At the r2SCAN+rVV10 level, NbP₂Se₇ (Pbam) shows a total magnetic moment per atom of 0.00 Bohr magnetons per atom.
At the HSE06 level, AlTiTaO₆ (P321) shows a computed Eg of 4.50 eV.
At the r2SCAN+rVV10 level, Bi₂SbSe₅ (C2/m) shows a mass density of 6.86 g cm⁻³, an E_hull (compound itself excluded from the hull) of 36 meV per atom and an E_coh of 3.00 eV/atom.
According to r2SCAN+rVV10, CsBiMn₄Te₃ (Amm2) has a maximum local moment m_max of 4.20 μB, a saturation magnetization of 0.00 T and an E(lowest non-FM order) − E(FM) of -337 meV per magnetic atom.
According to PBEsol, K₁₂Ti₁₃Te₂₆ (R3̄) has a mean atomic volume of 29.0 Å3/atom.
According to r2SCAN, L21 TiMnCo₂ has an elastic shear modulus of 97 GPa and a Young modulus of 243 GPa.
At the r2SCAN level, TcCo₃ (P6₃/mmc) shows a mass density of 10.04 g cm⁻³, an E_hull (compound itself excluded from the hull) of 144 meV per atom, an E_coh of 4.97 eV/atom and a density of states at the Fermi level of 0.88 per eV per atom.
According to r2SCAN, Ti8VCo (P4/m) has a mass density of 5.07 g cm⁻³, an E_hull (compound itself excluded from the hull) of 45 meV per atom, an E_coh of 4.73 eV/atom and a density of states at the Fermi level of 1.16 per eV per atom.
According to r2SCAN, D03 Fe₃Ga (100) has a surface energy σ of 2.07 J m⁻².
According to r2SCAN, K₂Nb₄O₁₁ (C2/c) has a heat of formation of -2.84 eV/atom.
At the r2SCAN+U level, Ni₄FeO₅ (I4/m) shows a heat of formation of -1.27 eV/atom.
At the r2SCAN+U level, MnCrOF₂ (P1) shows a mass density of 4.21 g cm⁻³ and an E_hull (compound itself excluded from the hull) of 63 meV per atom.
At the r2SCAN+rVV10 level, InSb₃ (R3̄m) shows a heat of formation of -0.03 eV/atom.
According to r2SCAN+DMFT at 600 K with a fixed double counting, Co₄Ni₄Pd (I4/mmm) (double counting: fixed, bands: r2scan, kelvin: 600) has a proportion of states on the magnetic ions at the poorer edge of the DMFT band gap, defined as 0 if the gap is absent or set by a broad band of 0.00 %.
According to r2SCAN, V2Mn6Ru16CuAl6Si (Fm-3m) has a heat of formation of -0.48 eV/atom.
At the r2SCAN level, Cr₆Co₃NiSi₂C₂ (Ima2) shows an incompressibility of 226 GPa.